DFT results

Nb (niobium) | LDA+SOC | bulk modulus K: 189 GPa [experiment: bulk modulus = 171.8 GPa (single crystal, from measured elastic constants)]
Hg2Be3S4Se (I-4m2) | HSE03 | calculated minimum direct energy gap: 2.185 eV
W2SeTe3 (Pm) | r²SCAN+D3(BJ) | E_f: -0.22 eV per atom
CrIr3 intermetallic (Pm-3m), +2.25% shear strain between [110] and [001] | PBEsol+DMFT | largest local d moment surviving at long times in the paramagnet: 0.979 Bohr magnetons | highest instantaneous on-site magnetic moment of the d electrons: 2.243 Bohr magnetons | quasiparticle mass renormalization: 1.690
half-Heusler HfPtPb | LDA | bulk modulus K: 150 GPa
In3Ga5N5As3 (Pmm2) | MVS | calculated band gap: 0.00 eV
Mg3LaSc2 intermetallic (P4/mmm) | mBEEF | E_f: -0.07 eV per atom
BaRhO6Br (P312) | B1WC | calculated band gap: 1.83 eV